Computed values

Si5Ge4Sn (C2, monoclinic), neutral vacancy on the Sn sublattice (V_Sn), 40-atom cell by GFN1-xTB (tight binding) -> calculated energy gap between occupied and unoccupied states 0.000 eV
TeBr4 (P-1, triclinic), neutral Li interstitial defect (Li_i), 30-atom cell by HSE06+D3(BJ) -> calculated energy gap between occupied and unoccupied states 1.227 eV, total spin moment m_s of the cell 1 μ_B, maximum local spin moment 0.532 μ_B
titanium gallium fluoride (TiGaF5) (C2/c, monoclinic) by hybrid DFT (HSE06) -> calculated energy gap between occupied and unoccupied states 2.611 eV
ZrPdGe (Pnma), Al substituting for Ge, 1 in 8 by hybrid DFT (HSE06) -> calculated energy gap between occupied and unoccupied states 0.000 eV
graphite (C) (P6_3/mmc, hexagonal), substitutional Be atom (Be_C) (site 1 of 2), 1 in 48 by DFT (LDA) -> calculated energy gap between occupied and unoccupied states 0.000 eV
Co2Ge3O8 (C2/m, monoclinic), Sb on the Ge site (Sb_Ge) (site 2 of 2), 1 in 6 by DFT-PBEsol -> calculated energy gap between occupied and unoccupied states 0.000 eV
2H-SnS2 (P-3m1), Au substituting for Sn, 1 in 9 by DFT (LDA) -> calculated energy gap between occupied and unoccupied states 0.000 eV
stannite-type Cu2HgSnSe4, substitutional rhenium on the tin site, sublattice concentration 1/4 by r2SCAN0 (remark: doubtful: the moment doesn't fit the electron count, so bands are partly filled on this k-mesh) -> calculated energy gap between occupied and unoccupied states 0.000 eV, total spin moment m_s of the cell 1.25 μ_B, maximum local spin moment 0.824 μ_B
Sc2Ni intermetallic (Fd-3m, cubic) by r2SCAN+rVV10 -> calculated energy gap between occupied and unoccupied states 0.000 eV
magnesium manganese nitride (Mg3MnN3) (Cmcm, orthorhombic), neutral vacancy on the Mg sublattice (V_Mg) (5-fold site), 28-atom cell by hybrid DFT (HSE06) -> calculated energy gap between occupied and unoccupied states 0.934 eV, total spin moment m_s of the cell 2 μ_B, maximum local spin moment 2.000 μ_B
RbZn4As3 (P4/mmm), neutral F interstitial, 32-atom cell by DFT (LDA) -> calculated energy gap between occupied and unoccupied states 0.000 eV
In5Ga3As4Sb4 (P1, triclinic), neutral vacancy on the As sublattice (V_As) (site 3 of 4), 32-atom cell by hybrid DFT (HSE06) -> calculated energy gap between occupied and unoccupied states 0.000 eV
LiNbO3-type ZnSnO3, Co on the Sn site (Co_Sn), 1 in 8 by DFT-PBEsol -> calculated energy gap between occupied and unoccupied states 0.000 eV
copper mercury tin telluride (Cu2HgSnTe4) (I-42m, tetragonal), Mn on the Hg site (Mn_Hg), 1 in 4 by B3PW91 (remark: doubtful) -> calculated energy gap between occupied and unoccupied states 0.186 eV
sodium uranium fluoride (Na2UF6) (P-3, trigonal) by PBEsol0 -> calculated energy gap between occupied and unoccupied states 4.287 eV, maximum local spin moment 1.977 μ_B
strontium copper fluoride (Sr2CuF6) (Cmce, orthorhombic), Au on the Cu site (Au_Cu), 1 in 4 by DD-RSH-CAM -> calculated energy gap between occupied and unoccupied states 7.469 eV, total spin moment m_s of the cell 2 μ_B, maximum local spin moment 0.921 μ_B
tantalum niobium vanadium nitride (Ta3Nb2V2N7) (P3m1, trigonal), Bi on the Ta site (Bi_Ta) (site 3 of 3), 16.7% Bi by hybrid DFT (HSE06) -> calculated energy gap between occupied and unoccupied states 0.000 eV
SnH2F2 (P21), Ga substituting for Sn, 1 in 6 by DD-RSH-CAM -> calculated energy gap between occupied and unoccupied states 4.028 eV, total spin moment m_s of the cell 1 μ_B
SrSnSeTe (Pmm2), neutral Sn-on-Te antisite, 32-atom cell by DFT-PBEsol (remark: doubtful: the moment doesn't fit the electron count, so bands are partly filled on this k-mesh) -> calculated energy gap between occupied and unoccupied states 0.000 eV
Ga7AlAs2Sb6 (Pm, monoclinic), neutral vacancy on the Sb sublattice (V_Sb) (site 5 of 6), 32-atom cell by MS2 -> calculated energy gap between occupied and unoccupied states 0.000 eV
PbCdSn2Te4 (P2/m) by DFT-PBEsol -> calculated energy gap between occupied and unoccupied states 0.000 eV
hexagonal WSi2, La on the W site (La_W), 1 in 9 by hybrid DFT (HSE06) -> calculated energy gap between occupied and unoccupied states 0.000 eV
In6PAs2Sb3 (P1, triclinic), Ga on the In site (Ga_In) (site 5 of 6), 1 in 12 by r2SCAN+rVV10 -> calculated energy gap between occupied and unoccupied states 0.000 eV
Pb2CdSeTe2 (C2/m, monoclinic), neutral vacancy on the Cd sublattice (V_Cd) (next to 6 Te), 36-atom cell by DFT (r2SCAN) -> calculated energy gap between occupied and unoccupied states 0.000 eV